formula & symmetry & system & method & calculated largest energy gap near the Fermi level [eV] & calculated occupied-unoccupied gap [eV] \\
\hline
CsRb$_{2}$Au$_{3}$As$_{2}$ & R$\bar{3}$m & $\mathrm{Ag_{Au}}$ defect, site fraction 1/12 & vdW-DF & 1.353 & 1.353 \\